Formula, Symmetry, System, Method, Atomic volume [Å^3/atom]
monoclinic LaSc2In2N5, C2/m, -, GGA-PBEsol, 13.1
monoclinic Mg8SeSTe6, Pm, uniaxially strained by +1% along [010], PET-MAD-S 1.6+D3(BJ) (machine-learned potential), 30.7
tetragonal CsRbCaCl4, I4mm, -, GGA-PBEsol, 33.5
BaCa2P2, P-3m1, -1.5% uniaxial strain along [11-20], MACE-MPA-0 (machine-learned potential), 30.4
tetragonal TaPtNi2, I4/mmm, -, MACE-MPA-0 (machine-learned potential), 13.7
Rh5Ni, P4/mmm, -1% uniaxial strain along [001], r²SCAN, 13.2
PbSiC, Imm2, -, r²SCAN, 18.9
monoclinic SrMg2In3Pd2, Cm, -, r²SCAN+D3(BJ), 22.4
orthorhombic InAlN2, Pmn21, -, vdW-DF3-opt2, 13.0
monoclinic MgCdH2O2F2, Pm, -, GGA-PBEsol, 10.0
orthorhombic ZrPd3Au2, Cmmm, (001)-plane biaxial strain: +2%, MACE-MPA-0 (machine-learned potential), 17.2
rhombohedral B2AsSb, R3m, uniaxially strained by -3% along [1-100], LDA, 15.0
tetragonal Y2TiNbSi2, P-4m2, -, r²SCAN, 20.7
cubic HfZrAl4, F-43m, -, r²SCAN, 17.3
tetragonal Sc2NiPd, P4/mmm, -, HSE, 16.9
tetragonal MgY2Cu, P4/mmm, -, GGA-PBEsol, 23.5
ZrTiZn4, F-43m, +0.75% biaxial strain in the (001) plane, PET-OMat-S (machine-learned potential), 16.2
monoclinic Mg3PI3, Pm, -, PET-MAD-S 1.6+D3(BJ) (machine-learned potential), 33.4
cubic Ir4Mg3In5, P-43m, -, HISS, 20.6
monoclinic Rb4SeS5, Cm, -, GGA-PBEsol, 29.4
monoclinic CaSnI4, C2/m, -, rVV10, 40.8
Ca2ZrSnN4, P2/m, at 4 GPa, r²SCAN, 12.9
cubic CaAlLaGa, F-43m, -, LAK, 27.1
tetragonal AgAl4Si, P4/mmm, -, AM05, 18.1